Calculated properties

r2SCAN+rVV10 run on atomic O adsorbed on fluorinated wurtzite ZnO(0001), with 5.6 bridging F per nm², coverage of 0.92 nm⁻² (remark: the slab has an unscreened polarization field; a bond of the surface opens) finished: surface deformation energy = 1.76 eV, interaction energy between the deformed adsorbate and the deformed surface = -3.85 eV, nonlocal correlation contribution to the adsorption energy (dispersion) = -0.09 eV, adsorption ΔZPE = 0.09 eV, highest harmonic vibrational frequency of the adsorbate = 849 1/cm
DFT-PBEsol run on Si(001)-2×1 with all other surface sites capped by H, band of the antisymmetric deformation of SiH3 bonded to Ge (2 modes per cell) at the reacting site after the step SiH3CH3(g) → SiH3* + CH3* (at the two atoms of one dimer (bare Ge and bare Ge)), in-plane cell area of 2.4 nm² (remark: the product may have lower forms) finished: intensity-weighted mean harmonic frequency = 889 1/cm
RPBE run on Zn segregant at the N-terminated Ru(0001)/TiN(111) coincidence interface, one solute atom per 1.01 nm², with TiN strained 0.3% and 0.3% to fit a 16:13 surface-cell match at 13.9° rotation (remark: the same calculation in r2SCAN missed its lab check; an idealized interface, with no sites tried inside the TiN) finished: solute-induced change in the work of separation per solute atom in the Rice-Wang model, solute on the Ru side after fracture (negative = embrittling) = -0.36 eV
optB88-vdW//r2SCAN+rVV10 run on a-Al2O3 (7.2 OH/nm²), H2 adsorbed on a full inhibitor layer of methanethiol (bound by MeSH + OH* → CH3S* + H2O; 4.5 per nm²), A = 1.11 nm² per cell (remark: r2SCAN+rVV10 missed its lab check on layers' densities and losses; one patch of a glass that a learned potential made; the slab has a lower form) finished: energy change on adsorption of the intact molecule (negative if bound) = -0.13 eV
one-shot HSE06 on r2SCAN+rVV10 orbitals and geometries run on slab model of the monoclinic ZrO2 (011) surface (P21/c, free-standing, 8 cation layers), peroxide-type oxygen adsorption on both sides, 1 O per side per 38 Å² cell (remark: not checked against measurements; the k-mesh can miss a band edge) finished: average bulk-based EA of the two surfaces = 2.67 eV
a mean-field microkinetic model on optB88-vdW//rev-vdW-DF2 (worse than guessing on published processes) run on thermal ALD of Ru on Ru(0001) from Ru(cod)(CO)3, then O2, then CH3OH, doses: 10 Pa for 2 s then 100 Pa for 10 s then 100 Pa for 10 s, with 5 s purges, cod: 1,5-cyclooctadiene (remark: this model missed its lab check; the model has no sink for the precursor's carbon, so any that stays limits growth; no growth of Ru, with solid RuO2 favoured; that may be false, as this functional puts deposition too far uphill) finished: net Ru atom uptake per ALD cycle at 100 °C = 0.00 atoms/nm², net Ru atom uptake per ALD cycle at 200 °C = 0.00 atoms/nm²
r2SCAN-D4/SMD//B3LYP-D4 run on aqueous Si–Ge hydrolysis (cluster: Si(GeH3)(OH)2-GeH3, model for: SiGe, reagent: H2O, assisting species: NH3), 1 M etchant, 3 more waters treated explicitly, associative channel, distinct from the lowest-lying path found (remark: this method missed its lab check; ωB97M-V's barriers for Ge and SiGe are far above those from measured etch rates) finished: effective activation Gibbs energy at 25 °C (maximum rise above the lowest preceding minimum, reactants included) = 51.7 kJ mol⁻¹
DFT-HSE06 run on InGaZnO4 (IGZO) [P2/m], substitutional Ir on the Ga site, ordered cations, spin moment of 1 μB in the +3 charge state and 0 μB in the +2 charge state (remark: such values missed their lab check) finished: relaxation energy in charge state +3, from the equilibrium geometry of charge state +2 = 0.74 eV, mean number of phonons emitted (Huang–Rhys factor) on relaxing in charge state +3 from the charge +2 geometry = 19, effective vibrational energy ħΩ of the charge +3 state along the +3/+2 configuration coordinate = 32 meV, relaxation energy in charge state +2, from the equilibrium geometry of charge state +3 = 0.84 eV, mean number of phonons emitted (Huang–Rhys factor) on relaxing in charge state +2 from the charge +3 geometry = 21, effective vibrational energy ħΩ of the charge +2 state along the +3/+2 configuration coordinate = 33 meV
DD-r2SCAN run on 4H-silicon carbide [P63mc], Va_Si-mediated Se_Si diffusion, path: the lowest for long-range travel within one plane, charge +1 (remark: not checked against measurements) finished: E_mig = 6.18 eV
HSE06 ΔSCF on r2SCAN geometries run on Ga2O3 in the amorphous state, O atom (of a hydroxyl; neighbours Ga at 2.00 Å (which has 6 O), Ga at 2.00 Å (5 O), Ga at 2.32 Å (5 O); H at 1.006 Å; 1.01 Å from the defect) at interstitial H (charge +1; as a hydroxyl; nearest metals Ga at 2.4 Å, Ga at 2.5 Å, Ga at 2.6 Å, Ga at 2.6 Å and Ga at 2.7 Å) (remark: a learned potential made the glass; without the cell's charged background, about 0.2 eV higher per unit of positive charge) finished: O 1s XPS binding energy shift vs. the mean over O atoms in the defect-free film = 1.08 eV
detailed balance with unit sticking on optB88-vdW//rev-vdW-DF2 run on Al(iPr-amd)(C2H5)2 adsorbed on Al-terminated θ-CuAl2(001), iPr-amd: N,N'-diisopropylacetamidinate (remark: the same calculation in rev-vdW-DF2 missed its lab check on binding energies) finished: base-10 logarithm of the desorption rate constant in s⁻¹ at 200 °C = 9.9, base-10 logarithm of the desorption rate constant in s⁻¹ at 300 °C = 12.0, base-10 logarithm of the desorption rate constant in s⁻¹ at 400 °C = 13.5
rev-vdW-DF2 run on an antiparallel bilayer of SnSe2 on GaSe in AbbA CbA stacking, sites lettered from the bottom, anions in capitals, strained to a common lattice (remark: not checked against measurements) finished: dipole potential step (upper vacuum relative to lower vacuum) = -93.9 mV, interlayer C-mode frequency (rigid-layer approximation) = 15.8 1/cm, interlayer breathing mode frequency in the rigid-layer approximation = 25.5 1/cm